First-principles data

[PBEsol+D3(BJ)] C8H6S2 (P21/c), -0.75% uniaxial strain along [001]: hole mass (harmonic mean over directions) = 5.259 m_e
[r2SCAN] dibarium trisilicate (P2₁, no. 4), +0.75% isotropic strain within the (001) plane (remark: doubtful): hole mass (harmonic mean over directions) = 5.267 m_e